DFT results

Compound & Space group & System & Functional & Remark & Result \\
\hline
NaSb & #14 & - & DFT-PBEsol & - & m$_h$* (harmonic average over directions) 0.586 m_e \\
MnCo & P-6m2 & +3% uniaxial strain along [0001], other dimensions held & DFT-PBEsol & - & density of states N(E) averaged over approximately E$_F$ ± 0.2 eV 1.391 states/eV per atom; average Fermi velocity 3.084 10⁵ m/s; E$_{strain}$ 15.68 meV atom⁻¹; uniaxial normal stress (compression negative) 16.21 GPa \\
Mg$_2$SnCdO$_4$ & #123 & - & DFT-r2SCAN & doubtful: it includes the strain energy of another functional's geometry & heat of formation -1.76 eV atom⁻¹ \\
Cu$_2$ScGaO$_4$ & #164 & - & MACE-MPA-0 (machine-learned potential) & - & c$_{44}$ 25.55 GPa; polycrystalline Poisson's ratio ν (Hill average) 0.344; longitudinal wave velocity of the polycrystalline aggregate 6.119 km/s; polycrystalline transverse sound velocity 2.984 km/s; Debye temperature (elastic) 430.9 K \\
LiBaFeF$_6$ & #163 & - & PBE+U & - & volume 15.3 Å³ per atom \\
cubic perovskite CaHfO3 & Pm-3m & - & DFT-r2SCAN & - & density 6.508 g/cm3; avg. NN distance r$_{NN}$ 2.210 Å; lattice constant a 4.082 Å; mean distance between the hafnium site and the 6 closest atoms 2.041 Å \\
hcp iridium & #194 & 5 GPa & WC & doubtful & average Fermi velocity 5.380 10⁵ m/s \\
CdGeBr$_6$ & - & free-standing 2D crystal & WC & - & computed smallest direct gap 1.555 eV \\